Calculated properties

Formula & Symmetry & System & Theory & Remark & Result \\
\hline
Nb3TaC4 & Pm-3m, #221 & - & r²SCAN-L & - & N(E) within ~0.2 eV of EF 0.370 states/eV per atom \\
LuGeBi & Cmcm & on the lattice of YGeBi & HSEsol & - & N(E) within ~0.2 eV of EF 0.326 states/eV per atom \\
CV2 & P-3m1, #164 & under +1.8% shear between [0001] and [1-100] & DFT-LDA & - & N(E) within ~0.2 eV of EF 0.548 states/eV per atom; Fermi-surface average of vF 2.254 10⁵ m/s; strain energy Es -0.128 meV atom⁻¹; shear stress τ -0.223 GPa \\
Ti3Rh2NiGaAl2 & Amm2 & - & BLYP & - & N(E) within ~0.2 eV of EF 0.461 states/eV per atom \\
VRuTa3N5 & P3m1, #156 & - & DFT-LDA & - & N(E) within ~0.2 eV of EF 0.387 states/eV per atom \\
Z-phase TaCrN & P4/nmm & -0.75% biaxial strain in the (001) plane & HSE06 hybrid DFT & - & N(E) within ~0.2 eV of EF 0.264 states/eV per atom; strain energy Es 3.400 meV atom⁻¹; average of the two in-plane principal stresses (tension taken as positive) -6.746 GPa \\
Zr2InC MAX phase & P63/mmc & - & optB86b-vdW & - & N(E) within ~0.2 eV of EF 0.291 states/eV per atom \\
NiCuSb & P4/nmm, #129 & cell parameters taken from RhNiSb & vdW-DF2 & - & N(E) within ~0.2 eV of EF 0.729 states/eV per atom \\
InAlLa2Sr4O2 & I4/mmm, #139 & cell parameters taken from Ca4La2AlInO2 & r2SCAN meta-GGA & - & N(E) within ~0.2 eV of EF 0.277 states/eV per atom \\
Mo2YLaB2N2 & P4mm, #99 & - & HSE06 hybrid DFT & - & N(E) within ~0.2 eV of EF 0.160 states/eV per atom \\
SnSc3 & P63/mmc, #194 & - & HSE06 hybrid DFT & doubtful: the k-mesh, or the interpolation on it, may be too coarse & N(E) within ~0.2 eV of EF 1.180 states/eV per atom \\
Al4CuPt2 & P4/mmm, #123 & - & HSE06 hybrid DFT & - & N(E) within ~0.2 eV of EF 0.276 states/eV per atom \\
Fe & Fm-3m & at 2.5 GPa & vdW-DF2 & doubtful & N(E) within ~0.2 eV of EF 1.896 states/eV per atom; Fermi-surface average of vF 3.397 10⁵ m/s \\
SnAg3 & P63/mmc, #194 & - & r²SCAN+rVV10 & - & N(E) within ~0.2 eV of EF 0.258 states/eV per atom \\
CdCu2Mg & Fm-3m, #225 & cell parameters taken from MgCu2In & DFT-LDA & - & N(E) within ~0.2 eV of EF 0.263 states/eV per atom; Fermi-surface average of vF 12.66 10⁵ m/s \\
SnGaAuPd2 & P3m1, #156 & - & optB88-vdW & - & N(E) within ~0.2 eV of EF 0.486 states/eV per atom \\
2H-silver & - & under biaxial strain of -1% in the (11-20) plane & TPSS & - & N(E) within ~0.2 eV of EF 0.279 states/eV per atom; Fermi-surface average of vF 13.54 10⁵ m/s \\
FeVSb & P63/mmc, #194 & [1-100] axis strained uniaxially by +1.5% & optB86b-vdW & - & N(E) within ~0.2 eV of EF 1.425 states/eV per atom \\
TiVHf2N4 & Pmm2, #25 & - & mBEEF & - & N(E) within ~0.2 eV of EF 0.280 states/eV per atom; spin polarisation near the Fermi level -19.13 %; highest spin moment of any atom 2.139 Bohr magnetons \\
Mo3V2 & R-3m, #166 & - & r²SCAN+D3(BJ)-ATM & - & N(E) within ~0.2 eV of EF 0.580 states/eV per atom \\
LiPd7 & Fm-3m, #225 & cell parameters taken from Pd7Ni & r²SCAN+rVV10 & - & N(E) within ~0.2 eV of EF 1.403 states/eV per atom \\
LaYGa2Ge2 & P-3m1 & - & BLYP & doubtful: the cell's symmetry or starting geometry may have kept it from a lower structure & N(E) within ~0.2 eV of EF 0.315 states/eV per atom \\
GaNiSb & R-3m, #166 & - & SCAN & - & N(E) within ~0.2 eV of EF 0.400 states/eV per atom \\
Sc3CoAl3Sn2 & P-62m & - & DFT (PBEsol) & - & N(E) within ~0.2 eV of EF 0.358 states/eV per atom; Hill shear modulus 64.31 GPa; Hill-averaged Young's modulus 156.6 GPa; C11 160.9 GPa; C12 54.57 GPa; C13 57.51 GPa \\
Ta3RuCd2 & P4/mmm & - & DFT-LDA & - & N(E) within ~0.2 eV of EF 0.838 states/eV per atom \\
In3Pd2Cu & P-3m1, #164 & - & DFT (PBEsol) & - & N(E) within ~0.2 eV of EF 0.253 states/eV per atom \\
TiP-type zirconium monoarsenide & - & under +5.4% shear between [11-20] and [0001] & rSCAN & - & N(E) within ~0.2 eV of EF 0.321 states/eV per atom; strain energy Es 21.33 meV atom⁻¹; shear stress τ 6.170 GPa \\
L12 zirconium trialuminide & - & 3 GPa & HISS & - & N(E) within ~0.2 eV of EF 0.433 states/eV per atom; Fermi-surface average of vF 7.590 10⁵ m/s \\
PbLiCa & I4/mmm, #139 & - & DFT-LDA & - & N(E) within ~0.2 eV of EF 0.670 states/eV per atom \\
TiTa3Si2 & Fmm2 & - & TPSS & - & N(E) within ~0.2 eV of EF 0.608 states/eV per atom \\
MnCo3Ga4 & P4/mmm & - & r2SCAN meta-GGA & doubtful: the cells may be in different spin or electronic states, so their differences needn't come from the stated change & N(E) within ~0.2 eV of EF 0.432 states/eV per atom; spin polarisation near the Fermi level -3.95 %; highest spin moment of any atom 3.332 Bohr magnetons \\
SiGe4C & I-4m2, #119 & 3 GPa & PBEsol+D3 & - & N(E) within ~0.2 eV of EF 0.085 states/eV per atom \\